Within HSE06 hybrid DFT, tetragonal triuranium silicide (+2.4% isotropic strain within the (100) plane) is found to have a calculated band gap Eg of 0.00 eV. As measured, unstrained U3Si (I4/mcm) has a band gap of 0 eV (metallic, no gap).